Calculations on RbGeBr3 (R3m) with an optimally tuned hybrid (PBE-based, with a spin-orbit correction) yield a theoretical lowest direct band gap minus fundamental band gap from the optimally tuned hybrid of 0.00 eV. With PBEsol, we obtain for cubic CaPdBi (F-43m) a line resistivity at 8 nm linewidth and 300 K (square cross-section) of 44.4 uOhm cm. Calculations on Sr4LaRh6P6 (Im-3m) with a learned potential, quasi-harmonic to first order, on a structure that the potential relaxed and DFT didn't yield an orientationally averaged coefficient of linear thermal expansion α at 300 K from a machine-learned interatomic potential of 10.8 ×10⁻⁶ K⁻¹, a mean linear thermal expansion coefficient from 300 to 1000 K predicted by a machine-learning potential of 11.3 ×10⁻⁶ K⁻¹, a MLIP-predicted mode-averaged Gruneisen parameter at T = 300 K of 1.80, a (∂P/∂T)_V at 300 K from a machine-learned interatomic potential of 3.74 MPa/K, an axial thermal expansivity along a at T = 300 K using a machine-learned force field of 10.8 ×10⁻⁶ K⁻¹ and a linear thermal expansion coefficient along the b axis at 300 K from a machine-learned potential of 10.8 ×10⁻⁶ K⁻¹. With r2SCAN+rVV10, we obtain for vacancy-ordered double perovskite Rb2PdCl6 (Fm-3m) a mass density of 3.47 g/cm³, a decomposition energy (negative if stable) of -80 meV atom⁻¹ and an E_coh per atom of 3.05 eV per atom. Calculations on orthorhombic CsRbPo2O5 (Amm2) with r2SCAN yield a cell volume per atom of 20.6 Å³/atom. Calculations on monoclinic PSCl (Cm) with r2SCAN+D4 yield a mass density of 1.93 g/cm³. Calculations on hexagonal KTl3 (P6_3/mmc) with r2SCAN yield a cell volume per atom of 34.4 Å³/atom. With r2SCAN+rVV10, we obtain for tetragonal BaHI (P4/nmm) a DOS effective mass of electrons m_de of 0.50 m_e, a lightest principal electron mass of 0.40 m_e, a heaviest principal electron mass of 0.84 m_e, a splitting between the lowest and next conduction bands at the conduction band minimum of 1.37 eV, a m*_DOS,h of 0.80 m_e and a smallest principal effective mass of holes of 0.55 m_e. Calculations on sudovikovite (PtSe2) with linear response in PBEsol yield a dimensionless e-ph coupling constant of 0.26. With evGW0 from PBE, we obtain for cubic Mg2OsH6 (Fm-3m) a lowest direct quasiparticle bandgap at the evGW₀ level of 5.05 eV. Calculations on B1 LaSe with phonons alone in r2SCAN, at 300 K yield an electron MFP at 300 K from r²SCAN of 5.8 nm. Calculations on Zr2Ir2SbAs (P-4m2) with r2SCAN+rVV10, averaged at 300 K yield an average effective mass of holes of 0.56 m_e. Calculations on cubic SrThO3 (Pm-3m) with r2SCAN+rVV10 yield a mass density of 6.56 g/cm³, a decomposition energy (negative if stable) of 367 meV atom⁻¹ and an E_coh per atom of 6.78 eV per atom. Experiment gives SrThO3 (orthorhombic perovskite, Pnma) a density of 7.07 g/cm³ (theoretical density). Calculations on baddeleyite-type ScOF (gap: HSE06, wavelength: 589, thickness: 500) with r2SCAN with independent particles and HSE06's gap, where absorption reaches 1 per μm (remark: by direct transitions alone, 0.14 eV above the indirect gap) yield an E(α = 1 μm⁻¹) of 6.54 eV. With isotropic Eliashberg theory in r2SCAN, we obtain for cubic Ca2RhH6 (Fm-3m) a superconducting critical temperature T_c (isotropic Migdal–Eliashberg, r2SCAN) of 0.0 K. Calculations on hexagonal ZrBeSi (P6_3/mmc) with phonons alone in PBEsol, at 300 K yield an electron λ_mfp(300 K) of 28.6 nm.